At the r²SCAN level, Na3Ce2ScS6 in C2/m shows a hole mass (along a) of 27 m_e and a hole mass (along b) of 28 m_e. According to r²SCAN, La8Cu3O16 in P-1 has a nearest neighbours (Cu–O) of 1.80 Å and a nearest neighbours (La–O) of 2.35 Å. According to r²SCAN, Na2SO3 in P-3 has a nearest neighbours (S–O) of 1.53 Å and a nearest neighbours (Na–O) of 2.32 Å. According to r²SCAN, WMo5Rh6 in Cmmm has a volume of 14.5 Å³ per atom.